Simulation summary

[r2SCAN+rVV10] RbRu(NH3)6(ClO4)2Cl2 (space group R-3): n(N 2p) per atom summed over filled states = 4.3, occupied N 2p band centre relative to the VBM = -6.41 eV, n(H 1s) per atom summed over filled states = 0.4, occupied H 1s band centre relative to the VBM = -7.49 eV, n(Cl 3p) per atom summed over filled states = 3.5, occupied Cl 3p band centre relative to the VBM = -2.88 eV
[r²SCAN] Sr3Rh4Sn4 (space group I-43m): n(Rh 4d) per atom summed over filled states = 8.5, centre of gravity of the occupied Rh 4d states with respect to the Fermi energy = -2.41 eV, n(Sn 5s) per atom summed over filled states = 1.5, centre of gravity of the occupied Sn 5s states with respect to the Fermi energy = -7.70 eV, n(Sn 5p) per atom summed over filled states = 3.0, centre of gravity of the occupied Sn 5p states with respect to the Fermi energy = -2.67 eV
[r²SCAN] TiMoCr4 (space group F-43m): n(Ti 3d) per atom summed over filled states = 2.7, centre of gravity of the occupied Ti 3d states with respect to the Fermi energy = -2.00 eV, n(Mo 4d) per atom summed over filled states = 5.2, centre of gravity of the occupied Mo 4d states with respect to the Fermi energy = -2.55 eV, n(Cr 3d) per atom summed over filled states = 5.2, centre of gravity of the occupied Cr 3d states with respect to the Fermi energy = -2.24 eV
[r2SCAN+rVV10] C19H14FeNO3Re (space group P-1): n(Fe 3d) per atom summed over filled states = 6.7, occupied Fe 3d band centre relative to the VBM = -0.60 eV, n(C 2p) per atom summed over filled states = 2.7, occupied C 2p band centre relative to the VBM = -5.69 eV, n(O 2p) per atom summed over filled states = 4.5, occupied O 2p band centre relative to the VBM = -6.84 eV
[r²SCAN] LiHoO2 (space group P21/c): n(Ho 5d) per atom summed over filled states = 1.3, occupied Ho 5d band centre relative to the VBM = -2.05 eV, n(O 2p) per atom summed over filled states = 5.0, occupied O 2p band centre relative to the VBM = -1.44 eV
[r2SCAN+rVV10] SrSn2Te4 (space group Cmcm): n(Sn 5s) per atom summed over filled states = 1.8, centre of gravity of the occupied Sn 5s states with respect to the Fermi energy = -6.63 eV, n(Sn 5p) per atom summed over filled states = 2.0, n(Te 5s) per atom summed over filled states = 1.8, centre of gravity of the occupied Te 5s states with respect to the Fermi energy = -11.24 eV, n(Te 5p) per atom summed over filled states = 4.5
[r2SCAN+rVV10] La4SiPSe2 (space group P2/m): n(La 5d) per atom summed over filled states = 2.0, n(La 4f) per atom summed over filled states = 0.2, centre of gravity of the occupied La 4f states with respect to the Fermi energy = -2.10 eV, n(Si 3p) per atom summed over filled states = 3.0, centre of gravity of the occupied Si 3p states with respect to the Fermi energy = -1.26 eV, n(P 3p) per atom summed over filled states = 3.8
[r²SCAN] La3Ga5TaO14 (space group P321): n(Ga 4p) per atom summed over filled states = 0.8, centre of gravity of the occupied Ga 4p states with respect to the Fermi energy = -7.80 eV, n(Ta 5d) per atom summed over filled states = 2.4, centre of gravity of the occupied Ta 5d states with respect to the Fermi energy = -7.23 eV, n(O 2p) per atom summed over filled states = 4.9, centre of gravity of the occupied O 2p states with respect to the Fermi energy = -6.71 eV
[r²SCAN] Zn2Ga4Al3 (space group P3m1): n(Zn 3d) per atom summed over filled states = 10, centre of gravity of the occupied Zn 3d states with respect to the Fermi energy = -7.77 eV, n(Ga 4s) per atom summed over filled states = 1.2, centre of gravity of the occupied Ga 4s states with respect to the Fermi energy = -5.40 eV, n(Ga 4p) per atom summed over filled states = 2.0, centre of gravity of the occupied Ga 4p states with respect to the Fermi energy = -4.50 eV
[r²SCAN] Pt9InSb2 (space group P4/mmm): n(Sb 5s) per atom summed over filled states = 1.7, centre of gravity of the occupied Sb 5s states with respect to the Fermi energy = -10.73 eV, n(Sb 5p) per atom summed over filled states = 3.0, centre of gravity of the occupied Sb 5p states with respect to the Fermi energy = -6.28 eV
[r²SCAN] CaSn2Ge (space group P4/mmm): n(Ge 4p) per atom summed over filled states = 2.8, centre of gravity of the occupied Ge 4p states with respect to the Fermi energy = -2.70 eV
[r²SCAN] Ca2Ni4GaGe3 (space group P-4m2): n(Ni 3d) per atom summed over filled states = 8.9, centre of gravity of the occupied Ni 3d states with respect to the Fermi energy = -2.00 eV, n(Ga 4s) per atom summed over filled states = 1.3, centre of gravity of the occupied Ga 4s states with respect to the Fermi energy = -6.59 eV, n(Ga 4p) per atom summed over filled states = 2.5, centre of gravity of the occupied Ga 4p states with respect to the Fermi energy = -3.33 eV
[r²SCAN] Ti3CrIr12 (space group P4/mmm): n(Ti 3d) per atom summed over filled states = 2.8, centre of gravity of the occupied Ti 3d states with respect to the Fermi energy = -2.69 eV, n(Cr 3d) per atom summed over filled states = 5.0, centre of gravity of the occupied Cr 3d states with respect to the Fermi energy = -2.47 eV, n(Ir 5d) per atom summed over filled states = 7.9, centre of gravity of the occupied Ir 5d states with respect to the Fermi energy = -3.45 eV
[r2SCAN+rVV10] RbGdCuS3 (space group Cmcm): n(Rb 4p) per atom summed over filled states = 6.0, centre of gravity of the occupied Rb 4p states with respect to the Fermi energy = -10.34 eV, n(Gd 5d) per atom summed over filled states = 1.9, n(Gd 4f) per atom summed over filled states = 7.1, centre of gravity of the occupied Gd 4f states with respect to the Fermi energy = -4.07 eV, n(Cu 3d) per atom summed over filled states = 9.5
[r²SCAN] KLiZnP2O7 (space group Pmc21): n(O 2p) per atom summed over filled states = 5.1, occupied O 2p band centre relative to the VBM = -2.74 eV
[r2SCAN+rVV10] TlCdPS4 (space group P21/m): n(S 3p) per atom summed over filled states = 4.7, occupied S 3p band centre relative to the VBM = -2.33 eV
[r²SCAN] ZrPt6In (space group P4/mmm): n(In 5p) per atom summed over filled states = 2.1, centre of gravity of the occupied In 5p states with respect to the Fermi energy = -4.77 eV
[r2SCAN+rVV10] Cu2MgSnTe4 (space group Pmn21): n(Cu 3d) per atom summed over filled states = 9.8, occupied Cu 3d band centre relative to the VBM = -2.25 eV, n(Sn 5s) per atom summed over filled states = 1.4, occupied Sn 5s band centre relative to the VBM = -8.40 eV, n(Sn 5p) per atom summed over filled states = 2.2, n(Te 5s) per atom summed over filled states = 1.8
[r2SCAN+rVV10] TcC5O5Br (space group Pnma): n(Br 4p) per atom summed over filled states = 5.5, occupied Br 4p band centre relative to the VBM = -1.03 eV
[r²SCAN] EuDyCuS3 (space group Pnma): n(S 3p) per atom summed over filled states = 4.7, occupied S 3p band centre relative to the VBM = -4.29 eV
[r2SCAN+rVV10] Sr3PdBi3 (space group C2/m): n(Pd 4d) per atom summed over filled states = 9.5, centre of gravity of the occupied Pd 4d states with respect to the Fermi energy = -2.74 eV, n(Bi 6s) per atom summed over filled states = 1.8, centre of gravity of the occupied Bi 6s states with respect to the Fermi energy = -10.82 eV, n(Bi 6p) per atom summed over filled states = 4.2, centre of gravity of the occupied Bi 6p states with respect to the Fermi energy = -2.25 eV
[r2SCAN+rVV10] C4H8Li2N8O10 (space group P-1): n(H 1s) per atom summed over filled states = 0.4, occupied H 1s band centre relative to the VBM = -6.67 eV
[r²SCAN] LiEu2Ge3 (space group Pnnm): n(Eu 5d) per atom summed over filled states = 1.6, centre of gravity of the occupied Eu 5d states with respect to the Fermi energy = -2.81 eV, n(Eu 4f) per atom summed over filled states = 6.8, centre of gravity of the occupied Eu 4f states with respect to the Fermi energy = -0.30 eV, n(Ge 4s) per atom summed over filled states = 1.3, centre of gravity of the occupied Ge 4s states with respect to the Fermi energy = -8.38 eV
[r2SCAN+rVV10] Y4SiSb2 (space group I-42d): n(Sb 5p) per atom summed over filled states = 3.8, centre of gravity of the occupied Sb 5p states with respect to the Fermi energy = -3.08 eV